[PET-OMat-S (machine-learned potential)] Sb2Se3 (antimony triselenide) [#11], (010) surface, 4.0 Å film: E_surf = 0.1 J m-2
[r2SCAN meta-GGA] ordered W0.1875Mo0.8125 [#38], neutral molybdenum-site vacancy (site 2 of 7), 32-atom cell: mean outward displacement of first-shell atoms from the defect site = -0.014 Å, largest displacement of a host atom = 0.030 Å
[r2SCAN+D4] NaAgIn2Te4 [I-4], neutral Ag-on-In antisite (site 2 of 2), 32-atom cell, from the pure elements (remark: doubtful: it includes the strain energy of another functional's geometry): formation enthalpy = 2.3 eV
[DFT (PBEsol)] CaLaPt4In2 [#187], (11-20) surface, 11.5 Å film: electronic DOS in a window of about ±0.2 eV centered on the Fermi energy = 0.405 states/eV per atom
[r2SCAN meta-GGA] La3PtTe2 [I4/mmm], (100) surface, 6.7 Å film: electronic DOS in a window of about ±0.2 eV centered on the Fermi energy = 0.782 states/eV per atom
[r2SCAN meta-GGA] ScRh4 [#87]: formation energy from the elements = -0.5 eV atom⁻¹
[HSE06 hybrid DFT] Ba4CuZn [P4/mmm] (remark: doubtful: it includes the strain energy of another functional's geometry): formation energy from the elements = 0.0 eV atom⁻¹
[DFT (PBEsol)] La5As4S [I4/mmm]: bulk modulus K = 75 GPa